Crystal & Symmetry & Case & Functional & Result \\
\hline
Sr3Ga2O6 & I4/mmm & - & r2SCAN+rVV10 & volume 13.5 Å³/atom \\
Pb8In15AlO40 & Cm & (021) surface & DFT (r2SCAN) & surface energy 0.75 J/m2 \\
Ni-Os compound NiOs & #123 & (101) face, NM calculation & DFT (r2SCAN) & surface energy 2.31 J/m2 \\
HgZn$_{15}$Si$_{8}$O$_{40}$(20-1) surface & #1 & - & DFT (r2SCAN) & surface energy 0.68 J/m2 \\